First-principles data

Formula & Symmetry & Case & Functional & Remark & Result \\
\hline
monoclinic ZrO2 & - & F_i-Nb_Zr, charge -2, spin 1, about C1 symmetry, nucleus: O with 2 Zr at 2.01 to 2.03 Å and 1 Nb at 2.10 Å, 2.1 Å from the atom with the most spin & hybrid DFT (HSE06) & the sign means little, as η is near 1 & ¹⁷O nuclear quadrupole coupling e²Qq/h 1.73 MHz; electric field gradient asymmetry parameter 0.96 \\
monoclinic HfO2 & No. 14 & Cu_i-Lu_Hf, charge +1, spin 1/2, about C1 symmetry, nucleus: O with 1 Cu at 1.90 Å, 2 Hf at 2.13 to 2.15 Å and 1 Lu at 2.28 Å, 1.9 Å from the atom with the most spin & r2SCAN on HSE06 geometries & - & ¹⁷O nuclear quadrupole coupling e²Qq/h -4.04 MHz; N↑ − N↓ in the atom's Voronoi cell 0.105 electrons \\
α-Al2O3 & No. 167 & Y_Al-Mg_Al, charge +1, spin 1, about C1 symmetry, nucleus: O with 4 Al at 1.88 to 2.05 Å, 2.44 Å from the atom with the most spin & r2SCAN on HSE06 geometries & - & ¹⁷O nuclear quadrupole coupling e²Qq/h -1.53 MHz; N↑ − N↓ in the atom's Voronoi cell 0.189 electrons \\